[r²SCAN+rVV10] Ta(110) with one in four surface atoms substituted by Si (remark: the added element's arrangement is assumed): d-band centre of top-layer Ta relative to the Fermi level = 1.08 eV
[rev-vdW-DF2] θ-TaN(0001), with a full layer of NH in the places of the next N (remark: an idealized termination): d-band centre of top-layer Ta relative to the Fermi level = 2.07 eV
[r²SCAN+rVV10] 2 ML of pseudomorphic Ta on Mo(110) (remark: the added element's arrangement is assumed): d-band centre of top-layer Ta relative to the Fermi level = 1.24 eV